Simulation summary

[RPBE + defect scattering theory] tetragonal MoSi2 in I4/mmm (remark: not checked against measurements; this defect holds the excess only above a site fraction of about 4e-07 at 400 °C; only the initial slope, as a whole at.% may add far less; may not be converged with the cell's size; it's magnetic in only some functionals): residual resistivity per at.% of excess Mo (dilute limit, with Mo on Si's site as the compensating defect) = 40.9 μΩ cm
[RPBE + defect scattering theory] monoclinic Al8Mo3 in C2/m, unit cell angle β = 101° (remark: not checked against measurements; only the initial slope, as a whole at.% may add far less; may not be converged with the cell's size): residual resistivity per at.% of excess Mo (dilute limit, with Mo on Al's site as the compensating defect, at the 4i Al site whose nearest neighbor is Al at 2.68 Å) = 19000 μΩ cm
[PBEsol + defect scattering theory] rhombohedral Al5Mo in R-3c (remark: not checked against measurements; this defect holds the excess only above a site fraction of about 8e-06 at 400 °C): residual resistivity per at.% of excess Mo (dilute limit, with Mo on Al's site as the compensating defect, at the 12c Al site) = 52.9 μΩ cm
[RPBE + defect scattering theory] tetragonal Mo5Si3 in I4/mcm (remark: not checked against measurements): residual resistivity per at.% of excess Mo (dilute limit, with Mo on Si's site as the compensating defect, at the 8h Si site) = 59.1 μΩ cm